DFT results

DFT (r2SCAN) predicts that Ca2NiAu3Ga4 (P-4m2) has a density of states within about 0.2 eV of the Fermi level of 0.426 states/eV per atom.
sX-LDA predicts that A15 Nb3Si (Pm-3n) (under uniaxial strain of +0.8% in the [001] direction) has a density of states within about 0.2 eV of the Fermi level of 1.063 states/eV per atom.
r2SCAN+rVV10 gives Sn3SSe2Te3 (P3m1) a density of states within about 0.2 eV of the Fermi level of 0.197 states/eV per atom.
hybrid DFT (HSE06) predicts that RuO2 (C2/m) has a density of states within about 0.2 eV of the Fermi level of 0.240 states/eV per atom.
BEEF-vdW gives Cd3In2Al (Cmmm) (-3.6% biaxial strain in the (001) plane, other dimensions held) a density of states within about 0.2 eV of the Fermi level of 0.360 states/eV per atom.
DFT (r2SCAN) gives AgCu4NiSn2 (Pm) a density of states within about 0.2 eV of the Fermi level of 0.367 states/eV per atom.
DFT (r2SCAN) predicts that La2FeZnO6 (R-3) has a density of states within about 0.2 eV of the Fermi level of 0.144 states/eV per atom, a spin polarisation near the Fermi level of 100 % and a largest spin moment on one atom of 3.524 μB.
N12 predicts that AuCuIn2Bi4 (P3m1) (under biaxial strain of -1% in the (0001) plane) has a density of states within about 0.2 eV of the Fermi level of 0.482 states/eV per atom.